Simulation summary

grain boundary diffusion of Si along the Σ5 (310)[001] symmetric tilt grain boundary in fcc Rh by RPBE (remark: the same calculation in r2SCAN missed its lab check) -> segregation energy from its most stable site in bulk Rh (negative if bound) -0.67 eV
HfO2 (space group Pca21, No. 29), point defect W_Hf, net spin 1 μB at charge -5 and 0 μB at charge -6 by HISS (remark: one charge is never the lowest (negative U); the same atoms are lower as another defect; an unsure charge correction) -> mass-weighted displacement ΔQ between the charge states (-5/-6) 7.16 amu^½ Å, largest displacement of an atom between the charge states (-5/-6) 0.42 Å
SiI3N(C(CH3)(NCH(CH3)2))(CH(CH3)2) adsorbed on Ni/Si-terminated NiSi(010) (axes b < a < c) by rev-vdW-DF2 (remark: this method missed its lab check; the surface itself rearranges; a lower, chelated state may have been missed) -> adsorption energy (negative if bound) -0.93 eV, formation energy (against CH4(g), NH3(g), SiH4(g), HI(g) and H2(g)) 3.15 eV
amorphous indium gallium oxide with an atomic In:Ga ratio of 1:5, Ga atom (bonded to 5 O; to 4 O without the defect; 3.28 Å from the defect) at an O vacancy (charge +2; the missing O was bonded to 3 Ga; nearest metals Ga at 1.7 Å, Ga at 2.1 Å, Ga at 2.2 Å, Ga at 2.5 Å and Ga at 3.3 Å) by LAK on r2SCAN geometries (remark: such values missed their lab check; a learned potential made the glass) -> quadrupole coupling C_Q of ⁷¹Ga 14.3 MHz
low-cristobalite SiO2(101) (single-silanol coverage: 4.9 nm⁻²), band of the Si-O stretch of OH bonded to Si (mixed with the bend of OH bonded to Si; motion of the slab's own bonds; one mode per cell) at the reacting site before the step O-MoCl3(OH)* + H2O → O-MoCl2(OH)2* + HCl (earlier: MoCl5 binds at O-H and loses Cl as HCl, then H2O replaces the grafted group's Cl with OH, releasing HCl), 1.6 nm² cell by r2SCAN+rVV10 -> mean length of the stretching bonds 1.623 Å, Cartesian force constant between the bond's two atoms (along the bond) 27.2 eV/Å², share of the named motion in the band 57 %
In-Ga-Zn oxide (amorphous, 2:1:2 metal atomic ratio), Ga atom (bonded to 4 O; 3.62 Å from the defect) at an O vacancy with one H 2.2 Å away (charge -1; as H on metal; the missing O was bonded to 2 In and 1 Zn; the metals nearest to the vacant site are Zn at 1.7 Å, In at 2.0 Å, In at 2.4 Å, Zn at 2.9 Å and Ga at 3.5 Å) by LAK on r2SCAN geometries (remark: such values missed their lab check; a learned potential made the glass; metals trap two of the electrons, and in HSE06 such forms are almost never as stable as charge +1) -> quadrupole coupling C_Q of ⁷¹Ga -18.0 MHz
conversion of NH3* and I* to NH2* and HI* on the Si-terminated (210) facet of HfSi (unit cell with b < c < a) by RPBE//rev-vdW-DF2 (remark: not checked against measurements) -> reaction energy (each species adsorbed separately) 1.76 eV
HfO4Si (space group I41/amd, No. 141), nearest-neighbor P_Si–Y_Hf pair, charge -1, spin 1/2, about C1 symmetry, nucleus: P with 4 O at 1.58 to 1.68 Å, part of the defect and with the most spin by PBEsol on HSE06 geometries (remark: this charge is never the stable one; the isotropic part lacks core polarization; in a test radical the isotropic part was over 25% off the all-electron value) -> isotropic ³¹P hyperfine coupling a 2664 MHz, axial ³¹P hyperfine coupling b (A∥ = a + 2b) 116 MHz
free-standing (100) slab of tetragonal (P42/nmc) Hf0.5Zr0.5O2 with 8 cation layers, indexed on a 3.6 × 3.6 × 5.2 Å cell, Hf and Zr in alternate planes, with 3 HCl taken up on each face per 37 Å² cell by PBEsol on r2SCAN+rVV10 geometries (remark: not checked against measurements; some molecules are loosely bound and turn easily; sensitive to the arrangement of H) -> magnitude of the difference between its faces' vacuum levels 0.00 eV
acetylacetone (enol) adsorbed on GaN(0001), with three Cl for every four top Ga atoms, coverage 0.95 per nm², intact by r2SCAN+rVV10 (remark: the slab has an unscreened polarization field) -> shortest nonbonded distance from adsorbate H to surface Cl 2.83 Å
TiO2 (amorphous), reaction Ti-O + CH3OH → Ti-OCH3 + H-O of one molecule with one Ti-O bond, at one 1.97 Å bond picked as typical, with the attacked Ti bonded to 6 O, and the leaving O to 3 Ti at angles of 102° and 145° to the bond by r2SCAN+rVV10 (remark: barely checked against measurements; a learned potential made the glass; other bonds change too; probably about 0.2 eV too low, to judge by coupled cluster on molecules; the search is unsure in glasses with a metal; the attacked bond doesn't fully break) -> transition-state energy (relative to the free gas and the empty glass) 3.31 eV
P42/nmc tetragonal ZrO2 containing 12.5% scandium and 6.25% tungsten on the metal sites, stress-free, one quasi-random Zr26Sc4W2O64 cell by r2SCAN+rVV10 -> effective coordination number of Sc 6.4, mean bond length of Sc 2.157 Å, effective coordination number of Zr 6.6, mean bond length of Zr 2.150 Å, effective coordination number of W 5.1, mean bond length of W 1.875 Å